We ran DFT-r2SCAN on the (20-25) facet of Zr2Mn3Ni in R-3m and found that its surface energy is 2.16 J/m².
When the (111) facet of Y2Ni2In in Cmmm (no spin) is calculated with DFT-r2SCAN, the surface energy is 1.23 J/m².